First-principles data

Formula & System & Theory & Result \\
\hline
gaseous NbMe4 & name: tetramethylniobium & ωB97X-D3(BJ) & center–ligand internuclear distance R(Nb–C) 2.142 Å; minimum bond angle θ(C–Nb–C) 106 degrees; largest ∠C–Nb–C 111 degrees \\
gaseous NbMe2 & name: dimethylniobium & ωB97X-D3(BJ) & center–ligand internuclear distance R(Nb–C) 2.153 Å; θ(C–Nb–C) 128 degrees \\
gaseous NbEtF4 & name: ethyltetrafluoroniobium & ωB97X-D3(BJ) & center–ligand internuclear distance R(Nb–C) 2.118 Å; shortest Nb–F bond length (central atom to ligand) 1.846 Å; maximum centre-to-ligand Nb–F distance 1.877 Å; smallest angle subtended at niobium by its carbon and fluorine neighbours 85 degrees; maximum C–Nb–F valence angle 117 degrees; minimum bond angle θ(F–Nb–F) 91 degrees \\
gaseous Nb(vinyl)Cl4 & - & PBE0-D3(BJ) & distance from the central Nb to the ligand C atom 2.121 Å; d_min(Nb-Cl), central atom to ligand 2.269 Å; longest niobium-chlorine distance from centre to ligand 2.313 Å; q_IAO of the central Nb 1.30 e; Bader partial charge on the Nb centre 2.35 e \\